the reaction MoH2Cp2* → MoH2(cyclo[CCHCHCHCH])(Cp)* + H* on Mo(110) precovered with 6.8 O per nm², 1.75 nm² cell | r2SCAN+rVV10//rev-vdW-DF2 (remark: the same calculation in rev-vdW-DF2 missed its lab check on clean surfaces' barriers) | TS energy vs. gas-phase reactant: -3.07 eV | transition-state energy relative to that on the clean surface, both referenced to the gas phase: 0.97 eV
a-InGaZnO$_4$ at a low density of 4.75 g/cm³, O atom (bonded to 2 In and 1 Ga at 1.86 to 2.09 Å), pristine, quenched model 2 | LAK on r2SCAN geometries (remark: such values missed their lab check; a learned potential made the glass) | ¹⁷O quadrupole coupling C_Q (eQV_zz/h): 3.94 MHz
polar Pca2₁ ZrO$_2$ containing Lu on 12.5% of cation sites together with compensating O-site vacancies on 3.12% of O sites, zero pressure, one Zr$_{28}$Lu$_4$O$_{62}$ SQS | HSE06 on r2SCAN+rVV10 geometries (remark: not checked against measurements) | calculated band-gap energy (counting any defect levels): 5.16 eV
freestanding (101)-oriented HfO$_2$ thin film 8 cation layers thick, cut from the ferroelectric orthorhombic Pca2_1 phase, slab at +1.5% equibiaxial strain, polar axis along [001], coverage of 1 OH⁻ (positive face) and 1 H⁺ (negative face) per 37 Å² | one-shot HSE06 on r2SCAN+rVV10 orbitals and geometries (remark: not checked against measurements; sensitive to the arrangement of H; the k-mesh can miss a band edge) | IE (positive polar face): 7.69 eV | IP (P⁻ surface): 6.05 eV | electron affinity E$_{vac}$ − E$_C$ on the side with positive bound polarization charge: 3.04 eV | electron affinity (negative polarization face): 1.40 eV | calculated band-gap energy (counting any surface states): 4.65 eV
Ge–H bond cleavage in the germanium cluster model GeH(GeH$_3$)$_2$-H by OH⁻ in aqueous solution, 1 further explicit water, etchant at 1 mol/L, direct path with no adduct | LC-ωPBE-D3(BJ)/SMD//B3LYP-D4 (remark: this method missed its lab check; with so few waters the separated reactants lie too high, so the etchant seems too reactive) | Gibbs free energy of the reactant complex relative to the separated reactants at 25 °C: 25.8 kJ mol⁻¹ | free energy at 25 °C of the bond-cleaved intermediate with a new group on the centre, relative to the isolated reactants: 98.0 kJ mol⁻¹ | G$_{rel}$ of the 2nd TS (H transfer, 25 °C, reference: reactants at infinite separation): 104.6 kJ mol⁻¹ | free energy of the product complex with respect to the isolated reactants at 25 °C: 27.2 kJ mol⁻¹
aqueous [Hg(CH3N5)(OH)(H2O)2]⁺, distorted seesaw, singlet, ligand bound by 1 ring N, protonated at ring N; ligand, in any protonation state: 5-aminotetrazolate | ωB97M-V/SMD//B3LYP-D4 with no outer waters | intrinsic atomic orbital partial charge on mercury: 1.37 e | intrinsic atomic orbital charge on the 5-aminotetrazolate ligand: 0.20 e | net charge of the coordinated OH group in the intrinsic atomic orbital basis: -0.65 e | IAO charge per coordinated H2O (avg.): 0.04 e | IAO charge on the most positive H: 0.427 e
4H-CSi, F–vacancy defect pair (F$_\text{C}$–Vac$_\text{Si}$), 4H polytype, charge 0, spin 1/2, on the hexagonal site of C and the quasi-cubic site of Si, about C1 symmetry, nucleus: C with 4 Si at 1.87 to 1.90 Å, 2.93 Å from the atom with the most spin | HSE06 | principal ¹³C hyperfine coupling constant of smallest magnitude: 12.2 MHz | ¹³C hyperfine principal value A$_2$ (intermediate in magnitude): 12.3 MHz | ¹³C hyperfine tensor eigenvalue with the largest absolute value: 21.6 MHz | core-polarization contribution to the ¹³C isotropic hyperfine coupling constant: -2.92 MHz
SiCl$_4$ adsorbed on the clean α-Al$_2$O$_3$(0001) surface, coverage 0.73 per nm², reacted: split into SiCl3 (on Al and O) and Cl (on Al), 1 Si-Cl bond opened | rev-vdW-DF2//r2SCAN+rVV10 (remark: not checked against measurements; other products may be lower) | reactive adsorption energy E$_{ads}$ vs. gas-phase adsorbate (more negative = stronger binding): -1.97 eV
isolated Ga atom on substrate-free 1H-WS$_2$ single layer with a through-thickness S divacancy, one S atom missing from each face at the same lateral site | rev-vdW-DF2 on r2SCAN+rVV10 geometries (remark: the same calculation in r2SCAN+rVV10 missed its lab check) | E$_{ads}$ at the most favorable site, referenced to the isolated atom, positive for binding: 2.15 eV | saddle-point energy for passing through, measured from the free-atom limit: 1.73 eV | ΔE at the most stable site, relative to an adatom on the defect-free sheet: -1.26 eV | ΔE$_{TS}$ for passing through the sheet (ref. adatom on pristine sheet): 2.62 eV
the gas-phase dissociative electron attachment e⁻ + Ru(EtCp)Me(CO) → RuMe(CO)⁻ + EtCp | PBE0-D3(BJ)//ωB97X-D3(BJ) (remark: not checked against measurements; a ground state's spin is unsure) | thermochemical threshold E$_{th}$(0 K): 2.52 eV
S substituting for Ti at the (101) twin boundary in C54 TiSi2, one solute atom per 0.80 nm², with a the shortest axis and c the longest | RPBE (remark: not checked against measurements) | E$_{seg}$ at the most stable segregation site, relative to a substitutional site in bulk TiSi$_2$ (negative if bound): -0.37 eV
bare TiN(100), reaction MoF6 → MoF5* + F* at a full inhibitor layer of acetic acid (bound by AcOH → C2H3O2* + ½ H2; 5.6 per nm²), 1.78 nm² cell, gas at 10 Pa | transition-state theory on r2SCAN+rVV10 (remark: not checked against measurements; each molecule is taken to wait as the bound ion; from a constrained structure, not a true saddle; the adsorbed precursor is ionized, so this holds only at about one per cell; the inhibitors move aside, over an unknown barrier; the top may be a constrained point on the way into the layer; with estimated vibrations) | Arrhenius E$_a$ of the reaction from the adsorbed state at 400 °C: 1.25 eV | log10 of the forward prefactor in s⁻¹ at 400 °C, with the adsorbed state as the initial state: 11.8 | log10 of the forward rate constant from the adsorbed state (s⁻¹) at 400 °C: 2.4 | log₁₀ of the forward reaction rate per surface site (s⁻¹) at 400 °C, back reaction ignored: 2.3
normal-density SiO$_2$ continuous random network generated by bond switching, one H2O molecule, at rest in the lowest-energy site of one cell, centered 2.67 Å from the nearest atom of the pristine glass, shortest contact H–O 1.87 Å | r2SCAN+rVV10 (remark: the glass is a bond-switching model) | largest harmonic wavenumber of the guest species with the host immobilized: 3790 1/cm | 2nd highest harmonic frequency from the guest-only partial Hessian: 3680 1/cm | 3rd largest harmonic wavenumber of the guest species with the host immobilized: 1610 1/cm | harmonic wavenumber ν̃ of the 4th highest guest mode in a rigid glass matrix: 520 1/cm | harmonic wavenumber ν̃ of the 5th highest guest mode in a rigid glass matrix: 450 1/cm | harmonic wavenumber ν̃ of the 6th highest guest mode in a rigid glass matrix: 370 1/cm
amorphous In-Ga mixed oxide with a molar In-to-Ga ratio of 1:5, Ga atom (bonded to 5 O; to 4 O without the defect; 2.56 Å from the defect) at an O vacancy holding one H (charge -1; as H on metal; the missing O was bonded to 3 Ga; nearest metals Ga at 1.9 Å, Ga at 2.0 Å, Ga at 2.6 Å, Ga at 3.2 Å and Ga at 3.4 Å) | LAK on r2SCAN geometries (remark: such values missed their lab check; a learned potential made the glass; metals trap two of the electrons, and in HSE06 such forms are almost never as stable as charge +1) | ⁷¹Ga quadrupole coupling constant (C_Q): 11.3 MHz
O-loss channel forming MoOBr$_2$⁻ in DEA to gaseous MoO$_2$Br$_2$ | ωB97M-V//ωB97X-D3(BJ) (remark: not checked against measurements; unsure, as CCSD(T) disagrees) | thermochemical threshold E$_{th}$(0 K): 3.40 eV
reaction Ru(chd)(CO)2* → Ru(chd)(CO)* + CO* on Ru(10-15), chd: 1,3-cyclohexadiene | harmonic transition-state theory on r2SCAN+rVV10//rev-vdW-DF2 (remark: the same calculation in rev-vdW-DF2 missed its lab check on barriers) | log10 k$_{fwd}$ (s⁻¹) at 200 °C: 11.6 | log10 k$_{fwd}$ (s⁻¹) at 300 °C: 11.9 | log10 k$_{fwd}$ (s⁻¹) at 400 °C: 12.0 | common logarithm of the rate constant of the back reaction in s⁻¹ per site, at 300 °C and unit coverages: 9.8